Simulation summary

ZnCd3Te4 (P-43m) by PET-OMat-S+D3(BJ) (machine-learned potential) => energy of mixing from CdTe and ZnTe in the F-43m structure 5.206 meV/atom
Zn3CdTe4 (P-43m) by LDA => energy of mixing from CdTe and ZnTe in the F-43m structure 10.03 meV/atom